First-principles data

| formula | functional | remark | hopping diffusion barrier in the easiest direction [eV] |
|---|---|---|---|
| individual Sb atom on the (111) surface of Ag | DFT-PBEsol | the same calculation in r2SCAN+rVV10 missed its lab check on barriers | 0.074 |